DFT results

1. ZrSi in Cmcm, randomly placed Si atoms on Zr sites, 6.2 per 100 lattice sites, or 12% of the Zr sites: DFT (PBEsol) (remark: many defects may have changed form on relaxing; not fully relaxed) typical spacing from one zirconium atom to the closest other zirconium atom 3.33 Å, typical distance d(Zr–Si) to the closest Si atom 2.70 Å, typical spacing from one silicon atom to the closest other silicon atom 2.40 Å
2. ZrSi<sub>2</sub> (zirconium silicide) in Cmcm, No. 63, randomly distributed Si_Zr substitutional defects, Zr-site fraction 9%, overall site fraction 2.9/100: DFT (PBEsol) (remark: many defects may have changed form on relaxing) typical spacing from one zirconium atom to the closest other zirconium atom 3.55 Å, typical distance d(Zr–Si) to the closest Si atom 2.69 Å, typical spacing from one silicon atom to the closest other silicon atom 2.42 Å
3. Al-Zr compound Al<sub>3</sub>Zr in I4/mmm, No. 139, randomly distributed Al_Zr substitutional defects, D023 phase, concentration of 48% on the Zr sublattice, or 12.0 per 100 total lattice sites: DFT (PBEsol) typical spacing from one zirconium atom to the closest other zirconium atom 3.94 Å, typical distance d(Zr–Al) to the closest Al atom 2.81 Å, typical spacing from one aluminum atom to the closest other aluminum atom 2.80 Å